baddeleyite (ZrO$_2$), Zr-site Mo (MoZr), charge 0, spin 1, about C1 symmetry, nucleus: O with 1 Mo at 2.12 Å and 3 Zr at 2.16 to 2.26 Å, 2.12 Å from the atom with the most spin by DD-PBE0 on HSE06 geometries → isotropic ¹⁷O hyperfine coupling a -0.23 MHz, axial ¹⁷O hyperfine coupling b (A∥ = a + 2b) -2.53 MHz, quadrupole coupling eQVzz/h of ¹⁷O -2.10 MHz, net spin on the atom (in its Voronoi cell) 0.045 electrons
InGaZnO$_4$ (indium gallium zinc oxide) in P2/m, no. 10, Ga-site Ir (IrGa), Ga and Zn ordered in rows, charge 0, spin 1, about Cs symmetry, nucleus: O with 1 Ga at 1.86 Å, 1 Zn at 1.99 Å and 1 Ir at 2.02 Å, 2.02 Å from the atom with the most spin, mean of 2 alike by DD-PBE0 on HSE06 geometries → isotropic ¹⁷O hyperfine coupling a -22.5 MHz, axial ¹⁷O hyperfine coupling b (A∥ = a + 2b) 4.76 MHz, quadrupole coupling eQVzz/h of ¹⁷O 6.01 MHz, net spin on the atom (in its Voronoi cell) 0.125 electrons
cubic Y2O3 in Ia-3, Hf on Y's site next to Zr on Y's site, charge +1, spin 1/2, on the Y site with 6 O at a mean 2.28 Å and the Y site with 6 O at a mean 2.28 Å, about C1 symmetry, nucleus: O with 1 Hf at 2.09 Å, 1 Zr at 2.21 Å and 2 Y at 2.37 to 2.44 Å, 2.21 Å from the atom with the most spin by DD-PBE0 on HSE06 geometries → isotropic ¹⁷O hyperfine coupling a -13.6 MHz, axial ¹⁷O hyperfine coupling b (A∥ = a + 2b) -4.19 MHz, quadrupole coupling eQVzz/h of ¹⁷O 0.85 MHz, net spin on the atom (in its Voronoi cell) 0.075 electrons
monoclinic HfO2 in P21/c, N on O's site next to Zr on Hf's site, charge 0, spin 1/2, on the O site with 3 Hf at a mean 2.08 Å, about C1 symmetry, nucleus: O with 3 Hf at 2.04 to 2.14 Å, 2.8 Å from the atom with the most spin by DD-PBE0 on HSE06 geometries (remark: this charge is never the stable one) → isotropic ¹⁷O hyperfine coupling a -8.56 MHz, axial ¹⁷O hyperfine coupling b (A∥ = a + 2b) -5.34 MHz, quadrupole coupling eQVzz/h of ¹⁷O -0.68 MHz, net spin on the atom (in its Voronoi cell) 0.031 electrons
low quartz (SiO$_2$), Zr–S defect pair (ZrSi–SO), charge +1, spin 1/2, about C1 symmetry, nucleus: O with 1 Si at 1.61 Å and 1 Zr at 1.90 Å, 2.91 Å from the atom with the most spin by PBEsol on HSE06 geometries → isotropic ¹⁷O hyperfine coupling a -2.74 MHz, axial ¹⁷O hyperfine coupling b (A∥ = a + 2b) -3.41 MHz, quadrupole coupling eQVzz/h of ¹⁷O -2.52 MHz, net spin on the atom (in its Voronoi cell) 0.022 electrons
rutile TiO2 in P42/mnm, Ga on Ti's site next to a vacancy of O, charge 0, spin 1/2, about C1 symmetry, nucleus: O with 3 Ti at 1.85 to 2.02 Å, 2.02 Å from the atom with the most spin by PBEsol on HSE06 geometries (remark: the defect's images may have set the spin's place) → isotropic ¹⁷O hyperfine coupling a 4.24 MHz, axial ¹⁷O hyperfine coupling b (A∥ = a + 2b) -2.03 MHz, quadrupole coupling eQVzz/h of ¹⁷O 0.92 MHz, net spin on the atom (in its Voronoi cell) 0.012 electrons
tetragonal SrTiO3 in I4/mcm, Pt on Ti's site, charge +1, spin 1/2, about C1 symmetry, nucleus: O with 1 Pt at 1.93 Å, 1 Ti at 2.07 Å and 2 Sr at 2.65 to 2.68 Å, 1.93 Å from the atom with the most spin by PBEsol on HSE06 geometries (remark: some of the distortion may be the host's own) → isotropic ¹⁷O hyperfine coupling a -4.68 MHz, axial ¹⁷O hyperfine coupling b (A∥ = a + 2b) -20.6 MHz, quadrupole coupling eQVzz/h of ¹⁷O -6.41 MHz, net spin on the atom (in its Voronoi cell) 0.138 electrons
sinoite (Si$_2$N$_2$O), O–B defect pair (ON–BSi), charge +1, spin 1/2, about C1 symmetry, nucleus: O with 1 B at 1.35 Å and 1 Si at 1.66 Å, 2.47 Å from the atom with the most spin by PBEsol on HSE06 geometries → isotropic ¹⁷O hyperfine coupling a -5.42 MHz, axial ¹⁷O hyperfine coupling b (A∥ = a + 2b) -5.17 MHz, quadrupole coupling eQVzz/h of ¹⁷O -5.65 MHz, net spin on the atom (in its Voronoi cell) 0.031 electrons